* Sn2KSb2 (R-3m): PBEsol with the coupling to phonons Sommerfeld coefficient 12.31 mJ/(mol K²)
* Ac2PI (R-3m): PBEsol with the coupling to phonons Sommerfeld coefficient 4.41 mJ/(mol K²)
* Heusler InPd2Sc (Fm-3m): PBEsol with the coupling to phonons Sommerfeld coefficient 6.93 mJ/(mol K²)
* NiSrN (P4_2/mmc): PBEsol with the coupling to phonons Sommerfeld coefficient 3.11 mJ/(mol K²)
* Ti2TaO (R-3m): PBEsol with the coupling to phonons Sommerfeld coefficient 8.33 mJ/(mol K²)
* Cu2Ca (Imma): PBEsol with the coupling to phonons Sommerfeld coefficient 3.09 mJ/(mol K²)
* TiHfN2 (R-3m): PBEsol with the coupling to phonons Sommerfeld coefficient 6.07 mJ/(mol K²)
* IrBaSb (P2_13): PBEsol with the coupling to phonons Sommerfeld coefficient 2.06 mJ/(mol K²)